Calculated properties

Within HSE06, the (110) surface of Ag2PdO2 (space group C2/m) (8.5 Å film) is found to have an ionization potential of 6.0 eV. Neutral Ga on the Rh site (Ga<sub>Rh</sub>) in cubic CoGaRhZn (space group F-43m) (32-atom supercell, referenced to the pure elements) was studied in AM05 (remark: doubtful: it includes the strain energy of another functional's geometry), where its formation energy equals 1.3 eV. A Mg dopant on a Sn site (Mg<sub>Sn</sub>) in tetragonal RuSn<sub>2</sub> (space group I4/mcm) (1 out of 16) was studied in r2SCAN, where its lattice constant a equals 6.372 Å, its lattice constant c equals 5.776 Å, its mean distance from the doped site to its 15 nearest neighbours equals 3.219 Å and its change in volume per atom equals -0.193 %. Within r2SCAN+SOC, neutral La on the Ba site (La<sub>Ba</sub>) in tetragonal Ag<sub>4</sub>BaLa<sub>3</sub> (space group P4/mmm) (32-atom simulation cell) is found to have a density of states within about 0.4 eV of the Fermi level of 0.911 states/eV per atom. tetragonal Al<sub>4</sub>Au<sub>3</sub>La<sub>2</sub>Pt (space group P-4m2) was studied in PBEsol, where its density of states within about 0.4 eV of the Fermi level equals 0.575 states/eV per atom. Within PBEsol, the (11-20) hexagonal AgAlZr surface (space group P-6m2) (4.5 Å slab) is found to have a work function of 4.3 eV. Zr3CuAl3Si2 (space group P31m) was studied in LDA (remark: doubtful: the average over energy may be far from the value at the Fermi level itself, and can even change the other way), where its density of states within about 0.4 eV of the Fermi level equals 0.408 states/eV per atom. monoclinic Fe<sub>2</sub>NiPdPt<sub>2</sub> (space group Cm) was studied in HSE12, where its net magnetic moment equals 1.5 μB per atom. Be substituting for Bi (6-fold site) in BiNbO4 (space group P-1) (1 in 4) was studied in DD-r2SCANH, where its calculated gap between filled and empty levels equals 1.200 eV. Y substituting for Pt in PtN2 (space group Pa-3) (1 in 8) was studied in PBEsol, where its substitution energy equals -1.3 eV. Within HSE06, a Cu dopant on an Au site (Cu<sub>Au</sub>) (8-fold site) in monoclinic Au<sub>8</sub>Ba<sub>3</sub>Sn<sub>3</sub> (space group C2/m) (6.25% Cu doping) is found to have a density of states within about 0.4 eV of the Fermi level of 0.352 states/eV per atom. Within LDA, the (10-10) hexagonal CuMg<sub>5</sub> surface (space group P-62m) (18.4 Å slab) (remark: doubtful: it includes the strain energy of another functional's geometry) is found to have a surface energy of 0.9 J/m².